Simulation summary

* triclinic Ba<sub>2</sub>Cu<sub>7</sub>(AsO<sub>4</sub>)<sub>6</sub> [No. 2]: HSE06 (remark: without scattering by spins) a-axis lattice thermal conductivity at room temperature (BTE, HSE06) 2.08 W/m·K, κ<sub>L</sub> along b at room temperature (BTE, HSE06) 1.43 W/m·K, lattice thermal conductivity along the c axis at room temperature (BTE, HSE06) 1.79 W/m·K, average isotopically pure lattice thermal conductivity at room temperature (BTE, HSE06) 1.77 W/m·K, HSE06 BTE lattice thermal conductivity κ<sub>L</sub> in the best-conducting direction at room temperature 2.11 W/m·K
* orthorhombic hafnium copper nitride (Hf<sub>4</sub>CuN<sub>2</sub>) [No. 63]: HSE06 (remark: without scattering by electrons; metallic, and in good metals electrons carry most of the heat; the lattice part leaves out scattering by electrons, so may be too high) a-axis lattice thermal conductivity at room temperature (BTE, HSE06) 21.11 W/m·K, κ<sub>L</sub> along b at room temperature (BTE, HSE06) 12.32 W/m·K, lattice thermal conductivity along the c axis at room temperature (BTE, HSE06) 13.78 W/m·K, average isotopically pure lattice thermal conductivity at room temperature (BTE, HSE06) 16.48 W/m·K, HSE06 BTE lattice thermal conductivity κ<sub>L</sub> in the best-conducting direction at room temperature 21.11 W/m·K
* LiNbO3-type ZnSnO3 [R3c]: HSE06 a-axis lattice thermal conductivity at room temperature (BTE, HSE06) 7.34 W/m·K, κ<sub>L</sub> along b at room temperature (BTE, HSE06) 7.34 W/m·K, lattice thermal conductivity along the c axis at room temperature (BTE, HSE06) 8.51 W/m·K, phonon mean free path at 50% cumulative lattice thermal conductivity at room temperature (BTE, HSE06) 55.4 nm, average isotopically pure lattice thermal conductivity at room temperature (BTE, HSE06) 7.82 W/m·K, four-phonon scattering rate normalized to the total rate for heat-carrying phonons at room temperature (BTE at the HSE06 level) 13.7 %
* rhombohedral bismuth magnesium tin oxide (Bi<sub>2</sub>MgSnO<sub>6</sub>) [No. 146]: HSE06 a-axis lattice thermal conductivity at room temperature (BTE, HSE06) 3.74 W/m·K, κ<sub>L</sub> along b at room temperature (BTE, HSE06) 3.74 W/m·K, lattice thermal conductivity along the c axis at room temperature (BTE, HSE06) 3.81 W/m·K, phonon mean free path at 50% cumulative lattice thermal conductivity at room temperature (BTE, HSE06) 51.0 nm, average isotopically pure lattice thermal conductivity at room temperature (BTE, HSE06) 3.77 W/m·K, four-phonon scattering rate normalized to the total rate for heat-carrying phonons at room temperature (BTE at the HSE06 level) 11.6 %